DFT results

## CrB-type NiB(100) slab, t_film = 4.3 Å
BLYP results
remark: doubtful: it includes the strain energy of another functional's geometry
surface energy: 1.9 J/m2